a-In-Zn-O (cation ratio In:Zn = 1:3), O atom (bonded to 1 In and 3 Zn; 3.34 Å from the defect) at an O vacancy (charge 0; the missing O was bonded to 3 In and 1 Zn; nearest metals In at 2.0 Å, In at 2.0 Å, In at 2.7 Å, Zn at 2.7 Å and Zn at 2.9 Å)
functional: HSE06 on r²SCAN geometries
remark: such values missed their lab check; a learned potential made the glass; it may ionize in a larger cell
quadrupole coupling C_Q of ¹⁷O: -2.54 MHz

a-In-Ga-O (cation ratio In:Ga = 1:1), O atom (bonded to 1 In and 2 Ga at 1.86 to 2.09 Å), quenched structure 3, no defects
functional: LAK on r²SCAN geometries
remark: such values missed their lab check; a learned potential made the glass; the sign means little, as η is near 1
quadrupole coupling C_Q of ¹⁷O: -3.75 MHz